Compound & Symmetry & Case & Theory & Theoretical Eg [eV] \\
\hline
monoclinic hafnium zirconium titanium telluride HfZrTiTe6 & Cm & uniaxial strain ∥ [010]: -1% & rev-vdW-DF2 & 0.00 \\